Simulation summary

DFT (r2SCAN) gives CaZnWO5 [C2/m] a net spin moment of 0.0 Bohr magnetons per atom.
r2SCAN+U predicts that tetragonal CoGe$_2$O$_6$ [P4$_2$/mnm] has a net spin moment of 0.0 Bohr magnetons per atom.
DFT (r2SCAN) predicts that orthorhombic Th$_7$Co$_4$Ge$_2$Si$_7$ [Cmmm] (remark: the magnetic order is undecided) has a net spin moment of 0.2 Bohr magnetons per atom.
r2SCAN+rVV10 predicts that rhombohedral TlDy$_2$InSe$_4$ [R$\bar{3}$m] (remark: 4f moments left out) has a net spin moment of 0.0 Bohr magnetons per atom.
DFT (r2SCAN) predicts that tetragonal Zr$_8$CoNi$_3$Pd$_4$Sn$_8$ [I$\bar{4}$m2] (remark: the magnetic order is undecided) has a net spin moment of 0.0 Bohr magnetons per atom.
DFT (r2SCAN) predicts that witherite (BaCO$_3$) has a net spin moment of 0.0 Bohr magnetons per atom.
r2SCAN+rVV10 predicts that triclinic (H$_3$O)$_8$HgSn$_3$Cl$_{24}$·32H$_2$O [P$\bar{1}$] (remark: the magnetic order is undecided) has a net spin moment of 0.0 Bohr magnetons per atom.
DFT (r2SCAN) predicts that triclinic CsSn$_{15}$Te$_{15}$I [P1] has a net spin moment of 0.0 Bohr magnetons per atom.
r2SCANh predicts that triclinic Mg$_{16}$Sb$_8$N$_{23}$Cl [P1] has a net spin moment of 0.0 Bohr magnetons per atom.
DFT (r2SCAN) predicts that spinel MnV$_2$O$_4$ (remark: the magnetic order is undecided) has a net spin moment of 0.4 Bohr magnetons per atom. Experiment gives it a saturation moment per atom of 0.3 μB (spinel, 4.2 K).
DFT (r2SCAN) predicts that hexagonal NaMgPt$_6$Ag$_2$B$_2$ [P6/mmm] has a net spin moment of 0.0 Bohr magnetons per atom.
DFT-PBEsol predicts that tetragonal Ba$_{16}$Sr$_7$PtU$_8$O$_{48}$ [I4/mmm] has a net spin moment of 0.0 Bohr magnetons per atom.
DFT (r2SCAN) gives Nb2Co2AlSb [I-42d] a net spin moment of 0.0 Bohr magnetons per atom.
DFT (r2SCAN) predicts that glaserite-type K$_3$ScV$_2$O$_8$ has a net spin moment of 0.0 Bohr magnetons per atom.
DFT (r2SCAN) predicts that tetragonal BaSrSc$_6$Ti$_2$Os$_6$Sb$_2$ [P4/nmm] has a net spin moment of 0.0 Bohr magnetons per atom.
HSEsol gives hexagonal Fr$_2$Si$_4$O$_9$ [P6$_3$/m] a net spin moment of 0.0 Bohr magnetons per atom.